| Compound | Case | Functional | Remark | q_Bader of the reacting Ru atom at the transition state [e] | q_Bader of the reacting C atom at the transition state [e] | q_Bader of the reacting H atom at the transition state [e] |
|---|---|---|---|---|---|---|
| bare (0001) face of ruthenium | reaction Ru(tmm)(CO)3 → C7H5O3Ru* + H* (by C-H scission; Ru(tmm)(CO)3 = tricarbonyl(trimethylenemethane)ruthenium) at a full inhibitor layer of ethanol (bound by EtOH → C2H5O* + ½ H2; 5.7 per nm²), 1.57 nm² periodic slab model | r²SCAN+rVV10 | an unconfirmed saddle; the inhibitors move aside, over an unknown barrier | 0.12 | -0.29 | -0.08 |